single Cu adatom on the Cu/Co(0001) surface alloy with 25% Cu in the top layer by r2SCAN+rVV10 (remark: this method missed its lab check on metal adatoms; the added element's arrangement is assumed) → adatom binding energy relative to the free atom (negative = bound) -3.320 eV
single Au atom adsorbed on Ru(0001) with a monolayer of H in the fcc hollow sites by r2SCAN+rVV10 (remark: this method missed its lab check on metal adatoms) → adatom binding energy relative to the free atom (negative = bound) -2.415 eV
one Ru adatom on 0.25 ML I/Cu(111) by r2SCAN+rVV10 (remark: this method missed its lab check on metal adatoms; the adatom is metastable, as it's lower once it enters or rearranges the surface; functionals disagree on its spin; the added element's arrangement is assumed) → adatom binding energy relative to the free atom (negative = bound) -4.211 eV
a single W adatom on one layer of pseudomorphic Ag on W(110) by r2SCAN+rVV10 (remark: this method missed its lab check on metal adatoms; the clean slab's structure differs between functionals; the added element's arrangement is assumed) → adatom binding energy relative to the free atom (negative = bound) -2.932 eV
lone Ni atom adsorbed on Cl-covered Si(100)-2×1 (two Cl per dimer, one on each Si atom) by rev-vdW-DF2 (remark: the same calculation in r2SCAN+rVV10 missed its lab check on metal adatoms; it lies within the top layers, so is no ordinary adatom; the program warned about an electronic state) → adatom binding energy relative to the free atom (negative = bound) -4.147 eV
single adatom of Ru on Mo(110) with one quarter of its top-layer sites taken by Cr by r2SCAN+rVV10 (remark: this method missed its lab check on metal adatoms; the added element's arrangement is assumed) → adatom binding energy relative to the free atom (negative = bound) -6.135 eV
single Pt adatom on clean tetragonal W₂N(001) (β-Mo₂N structure) by r2SCAN+rVV10 (remark: this method missed its lab check on metal adatoms; the slab's magnetism may be an artefact; the surface is metastable, as it has a lower form) → adatom binding energy relative to the free atom (negative = bound) -6.588 eV
single molybdenum adatom on bare TiN(111) ending in Ti by RPBE (remark: the same calculation in r2SCAN+rVV10 missed its lab check on metal adatoms; the program warned about an electronic state; the slab's magnetism may be an artefact) → adatom binding energy relative to the free atom (negative = bound) -3.922 eV
single adatom of Ru on Ta(110) with one quarter of its top-layer sites taken by Ga by r2SCAN+rVV10 (remark: this method missed its lab check on metal adatoms; the added element's arrangement is assumed) → adatom binding energy relative to the free atom (negative = bound) -6.701 eV
a single Ir adatom on Ir(111) with a quarter monolayer of Cl by RPBE (remark: the same calculation in r2SCAN+rVV10 missed its lab check on metal adatoms; the adatom is metastable, as it's lower once it enters or rearranges the surface; the added element's arrangement is assumed) → adatom binding energy relative to the free atom (negative = bound) -4.833 eV